transition-state theory on rev-vdW-DF2//r2SCAN+rVV10 run on low-cristobalite SiO2(101) carrying 4.9 single (non-geminal) silanols per nm², reaction O-H* + HfCl4 → O-HfCl3* + HCl, A = 1.63 nm², P = 10 Pa (remark: this method missed its lab check on sticking probabilities; a higher saddle may lie on the way) finished: log10 of the net rate per site in s⁻¹ at 150 °C, ignoring competing reactions = 4.2, log10 of the net rate per site in s⁻¹ at 250 °C, ignoring competing reactions = 4.1, log10 of the net rate per site in s⁻¹ at 350 °C, ignoring competing reactions = 3.8, log10 of the net rate per site in s⁻¹ at 450 °C, ignoring competing reactions = 3.4